## chalcopyrite MgSiP2 (space group I-42d), interstitial P
r²SCAN with HSE06 band edges results
(+3/+1) defect level above the top of the valence band: 0.14 eV
(+3/+1) defect level below the bottom of the conduction band: 1.86 eV
(+1/0) defect level above the top of the valence band: 1.01 eV
(+1/0) defect level below the bottom of the conduction band: 0.99 eV
(0/-1) defect level above the top of the valence band: 1.31 eV
(0/-1) defect level below the bottom of the conduction band: 0.69 eV

## CuNb$_{13}$O$_{33}$ (space group C2/m, monoclinic), point defect $\mathrm{Vac_{Nb}}$, crystallographic site 4i, (x, y, z) = (0.14, 0, 0.97)
hybrid DFT (HSE06) results
remark: By its imaginary polar vibration the perfect crystal would distort at 0 K, and these numbers are for the undistorted form
(-4/-5) defect level above the top of the valence band: 1.61 eV
(-4/-5) defect level below the bottom of the conduction band: 0.36 eV

## 4H-carborundum (space group P6$_{3}$mc, hexagonal), $\mathrm{C_{i}}$–$\mathrm{As_{Si}}$ complex
hybrid DFT (HSE06) results
(+3/+2) defect level above the top of the valence band: 0.37 eV
(+3/+2) defect level below the bottom of the conduction band: 2.77 eV
(+2/+1) defect level above the top of the valence band: 0.88 eV
(+2/+1) defect level below the bottom of the conduction band: 2.26 eV
(+1/0) defect level above the top of the valence band: 1.77 eV
(+1/0) defect level below the bottom of the conduction band: 1.37 eV

## InAlN2 (space group I-42d), C on N's site
r²SCAN with HSE06 band edges results
(0/-1) defect level above the top of the valence band: 1.47 eV
(0/-1) defect level below the bottom of the conduction band: 1.07 eV

## CdZn3Se4 (space group Amm2), interstitial Se
hybrid DFT (HSE06) results
(+1/0) defect level above the top of the valence band: 0.16 eV
(+1/0) defect level below the bottom of the conduction band: 1.87 eV

## YCuSe$_{2}$ (space group C2/m, monoclinic), point defect $\mathrm{Y_{Cu}}$
hybrid DFT (HSE06) results
remark: further charges may be stable
(+2/+1) defect level above the top of the valence band: 1.33 eV
(+2/+1) defect level below the bottom of the conduction band: 0.64 eV

## Si (elemental silicon), point defect $\mathrm{Se_{Si}}$
hybrid DFT (HSE06) results
(+2/+1) defect level above the top of the valence band: 0.54 eV
(+2/+1) defect level below the bottom of the conduction band: 0.61 eV
(+1/0) defect level above the top of the valence band: 0.90 eV
(+1/0) defect level below the bottom of the conduction band: 0.24 eV
measured: Si (Fd-3m): defect level below the conduction band 0.5933 eV (for Se, double donor, singly ionised centre (+/2+), isolated, ground state 1s(A1)), defect level below the conduction band 0.31 eV (for Se, double donor, neutral charge state (0/+), isolated substitutional), defect level below the conduction band 306.63 meV (for Se, neutral substitutional donor, ground state 1s(A1), photothermal ionisation spectroscopy), defect level below the conduction band 306.7 meV (for Se, donor, optical ionisation energy)

## SrCu2GeSe4 (space group Ama2), Co on Cu's site
hybrid DFT (HSE06) results
(+1/0) defect level above the top of the valence band: 0.84 eV
(+1/0) defect level below the bottom of the conduction band: 0.86 eV

## rutile tin(IV) oxide (space group P4$_{2}$/mnm, tetragonal), $\mathrm{Sb_{Sn}}$–$\mathrm{F_{O}}$ complex
PBE0 results
remark: at or just beyond a band edge in HSE06
(+2/0) defect level above the top of the valence band: 3.28 eV
(+2/0) defect level below the bottom of the conduction band: 0.27 eV

## zinc-blende GaAs (space group F-43m), Cu on Ga's site next to Ga on As's site
hybrid DFT (HSE06) results
remark: Cu_Ga–Ga_As can rearrange into a lower defect
(0/-1) defect level above the top of the valence band: 0.46 eV
(0/-1) defect level below the bottom of the conduction band: 0.88 eV
(-1/-2) defect level above the top of the valence band: 0.62 eV
(-1/-2) defect level below the bottom of the conduction band: 0.73 eV

## NaLi$_{3}$SiO$_{4}$ (space group I4$_{1}$/a, tetragonal), point defect $\mathrm{Vac_{Si}}$
hybrid DFT (HSE06) results
remark: further charges may be stable
(-2/-3) defect level above the top of the valence band: 4.06 eV
(-2/-3) defect level below the bottom of the conduction band: 2.42 eV
(-3/-4) defect level above the top of the valence band: 4.32 eV
(-3/-4) defect level below the bottom of the conduction band: 2.15 eV

## bixbyite In2O3 (space group Ia-3), W on In's site
DFT (r2SCAN) results
remark: at or just beyond a band edge in HSE06
(+3/+2) defect level above the top of the valence band: 1.94 eV